Computed values

formula & space group & case & theory & remark & result \\
\hline
Ga2Al2AsSb3 & Pm & Pb substituting for Ga (site 4 of 4), 1 in 8 & r2SCAN & doubtful & substitution energy 1.34 eV \\
In3Ga2Sn2 & C2/m & (110) face, 9.1 Å film & vdW-DF-C09 & - & work function 3.82 eV \\
chalcopyrite CdSnAs2 & I-42d & Li substituting for Cd, 1 in 8 & SG4 & doubtful & substitution energy -0.08 eV \\
ScSeS & C2/m & (110) face, 14.5 Å film & vdW-DF3-opt2 & - & electron affinity 3.85 eV \\